First-principles data

DFT (PBEsol) predicts that Ge1 Ru6 Sn2 Zr3 (space group Immm, #71) has a DOS near EF (about ±0.4 eV) of 0.224 states/eV per atom, a shear modulus (VRH average) of 107.6 GPa, an E_Hill of 277.1 GPa, a frequency of the highest optical mode at Γ in the computed cell of 246.2 cm-1, a ΔH_mix relative to ZrRu₂Sn (Fm3̄m) and ZrRu₂Ge (Fm3̄m) of 9.614 meV/atom and a ν (Hill average) of 0.287.
rVV10 gives PdSnS4 (space group C2/m) a theoretical electronic band gap of 0.39 eV.
DFT-LDA predicts that Ir2 Nb1 O8 V1 (space group Immm, #71) has a net magnetic moment μ of 0.00 Bohr magnetons per atom.
DFT (PBEsol) predicts that Ba2 Cr1 O6 Te1 (space group Fm3̄m, #225) (remark: doubtful) has an enthalpy of formation of -2.12 eV atom⁻¹.
r2SCAN meta-GGA gives In1 Sn1 Sr1 (space group P6₃mc, #186) (on the lattice of SrHgSn) (remark: without LO-TO splitting) a highest-frequency Γ mode without LO–TO splitting of 155 cm-1.
MGGAC gives 4H-SiC (space group P63mc) a theoretical minimum direct band gap of 4.148 eV. Measurements on SiC (3C, F-43m) find a smallest direct gap of 6.0 eV (298 K).
evGW0@PBEsol gives bismuth stannate (Bi₂Sn₂O₇) (space group C2/m, #12) (at 12 GPa) a theoretical electronic band gap of 2.83 eV. In the lab, Bi2Sn2O7 (phase not stated) at ambient pressure shows an optical gap of 2.75 eV (Tauc plot, hydrothermal powder, UV-vis diffuse reflectance).
r2SCAN+D4 gives Al3 As1 In2 P4 (space group R3m, #160) (on the lattice of In2Ga3P4As) a theoretical electronic band gap of 0.99 eV.